Simulation summary

We ran PBE0-D3(BJ) on the gas-phase reaction Nb(OEt)5 + H2 → NbH(OEt)4 + EtOH and found that its magnitude of the imaginary frequency at the transition state is 1114 cm-1, its d‡(H···H), breaking bond is 1.002 Å, its breaking Nb-O bond length in the transition state is 2.192 Å, its d_TS(O-H), forming bond is 1.257 Å and its d_TS(Nb-H), forming bond is 2.047 Å. We ran PBE0-D3(BJ) on the gas-phase reaction OsCp2 + H2O → OsCp(OH) + CpH and found that its magnitude of the imaginary frequency at the transition state is 1193 cm-1, its breaking O-H bond length in the transition state is 1.297 Å, its breaking Os-C bond length in the transition state is 2.916 Å, its d_TS(C-H), forming bond is 1.318 Å and its d_TS(Os-O), forming bond is 2.086 Å.